Calculated properties

Compound	System	Functional	Remark	Result
CH3CH2I(ads) → CH3CHI(ads) + H(ads) on Ru(0001) at a CH3 precoverage of 5.9 nm⁻²	lateral cell area: 1.02 nm²	rev-vdW-DF2	this method missed its lab check on clean surfaces' barriers; the barrier may be too high, as the path starts above the reactants' lowest state; the clean surface's value is doubtful	change in transition-state energy from the clean surface, with both energies relative to the gas 1.36 eV
bare Cu(100)	O atom (bonded to H and C, and to Cu of the surface; donating an H bond to O) of intact adsorbed acetylacetone (enol), coverage 0.99 per nm²	r²SCAN ΔSCF on r²SCAN+rVV10 geometries	not checked against measurements	core-level O 1s binding-energy shift (relative to O bonded to H and C in gaseous Hacac, after adding the adsorbate-free surface's work function) -1.96 eV; initial-state part of the O 1s shift (relative to O bonded to H and C in gaseous Hacac, after adding the adsorbate-free surface's work function) 0.94 eV; final-state (screening) part of the O 1s shift (relative to O bonded to H and C in gaseous Hacac, after adding the adsorbate-free surface's work function) -2.90 eV